Calculated properties

Crystal  Space group  Case  Theory  Remark  Result
Sc8Te3Se9  C2  +1.5% biaxial strain in the (010) plane  HSE06  -  volume per atom 26.2 Å3/atom
XeC2O4F2  C2/m  -3% biaxial strain in the (100) plane  r2SCAN+D3(BJ)  doubtful  hole effective mass (harmonic mean over directions) 4.676 m_0
C54H58Ge2  P-1  -  rVV10  doubtful  hole effective mass (harmonic mean over directions) 1.597 m_0
Al3B3N4As2  P3m1  (0001) plane strained biaxially by -0.5%  r2SCAN+rVV10  -  volume per atom 11.2 Å3/atom
RbZnP  P-6m2  -  PBEsol  without LO-TO splitting  maximum zone-center phonon frequency (no LO-TO splitting) 319 cm^-1
KIn3P2Te2  P-4m2  -  PBEsol  -  enthalpy of formation -0.36 eV per atom
NaAgCrO4  I-4  -  SCAN0  -  calculated band gap 3.99 eV
Ca3CdNb2O9  P-3m1  -  PBEsol+SOC  -  calculated band gap 2.79 eV
RhN2  Pnnm  +0.8% uniaxial strain along [010]  BLYP  -  density of states within about 0.2 eV of the Fermi energy 0.541 states/eV per atom
MgMnRu4Ga2  P4/mmm  at 2.5 GPa  PBEsol  -  volumetric change -1.160 %
Y2MnB2C2  Ibam  -  PBE  -  magnetic moment per atom 0.00 Bohr magnetons per atom
MoPd7  I4/mmm  -0.75% biaxial strain in the (100) plane  GFN1-xTB (tight binding)  -  volume per atom 16.0 Å3/atom
Hf4Mn  I4/m  lattice parameters set to Ta4Mn values  r2SCAN  -  bulk modulus B0 204 GPa
TiVO3  R3c  -  PBE+U  -  enthalpy of formation -2.98 eV per atom
TlHF2  P6_3/mmc  -  r2SCAN  -  bulk modulus B0 25 GPa
PbHfS3  R3c  -  PBEsol  -  hole effective mass (harmonic mean over directions) 0.606 m_0